Q: What does LDA give for YScSb in #129?
A: The formation energy is -0.99 eV/atom.

Q: What does vdW-DF2 give for LuMn2Sb2 in P-3m1?
A: The formation energy is -0.12 eV/atom.

Q: What does MACE-MPA-0+D3(BJ) (machine-learned potential) give for Cd4SnS5 in #44?
A: The formation energy is -0.58 eV/atom.

Q: What does PBEsol give for Hf3TiPd2 in P4mm?
A: The formation energy is -0.49 eV/atom.

Task: estimate the PBEsol result for ScZnGa2 in #166.
Answer: formation energy -0.36 eV/atom

Q: What does PBEsol give for Rb3O4F in #139?
A: The formation energy is -1.26 eV/atom.

Task: estimate the AM05 result for ordered PbGe0.25Sn0.75 in #215 (remark: doubtful: it includes the strain energy of another functional's geometry).
Answer: formation energy 0.21 eV/atom

Task: estimate the MACE-MPA-0 (machine-learned potential) result for ZnGeO3 in #167.
Answer: formation energy -1.51 eV/atom

Q: What does HSE06 give for ordered In0.25Ga0.75P in #156?
A: The formation energy is -0.44 eV/atom.

Q: What does HSE06 give for Ag3As11 in Cm?
A: The formation energy is -0.02 eV/atom.

Q: What does r²SCAN give for HfTi2S6 in #148 (remark: doubtful: it includes the strain energy of another functional's geometry)?
A: The formation energy is -1.62 eV/atom.

Task: estimate the MACE-MPA-0 (machine-learned potential) result for MgYNiCu in F-43m.
Answer: formation energy -0.23 eV/atom